HISS run on an O vacancy near the interface of amorphous La2O3 on amorphous SiO2, 0.3 Å into the amorphous SiO2 from interface 1 (remark: one site in one model; the same calculation in HSE06 missed its lab check) finished: transition level above valence band of amorphous La2O3 (+2/0) = 2.94 eV